## polar tetragonal (P4mm) PbZr0.5Ti0.5O3(001) slab between the (001) faces of two short-circuited vanadium electrodes, 16 cation planes thick, ending in (Zr,Ti)O2 below and PbO above, ordered alloy, bcc V strained to fit the film, single domain, polarized toward the top interface
r²SCAN+rVV10 results
remark: not checked against measurements; the electrode is strained by up to 5.3%
out-of-plane strain at the film centre with respect to bulk constrained to the same in-plane lattice: 0.6 %

## short-circuited VN(001)/PbZr0.5Ti0.5O3(001)/VN(001) heterostructure with PbZr0.5Ti0.5O3 in the tetragonal P4mm phase, 17 cation planes thick, ending in (Zr,Ti)O2, ordered alloy, rock-salt VN strained to fit the film, abrupt single-domain model
r²SCAN+rVV10 results
remark: not checked against measurements
out-of-plane strain at the film centre with respect to bulk constrained to the same in-plane lattice: -0.4 %
mean out-of-plane polar cation–anion displacement δz in the bulk crystal: 0.42 angstrom